Computed values

At the r2SCAN, calibrated level, Co2Fe4TeSe5 (Pm) (element: Fe) shows a ⁵⁷Fe isomer shift of 0.46 mm/s.